DFT results

compound	space group	theory	electronic DOS in a window of about ±0.2 eV centered on the Fermi energy [states/eV per atom]
intermetallic Ta2Al3	#83	DFT (PBEsol)	0.449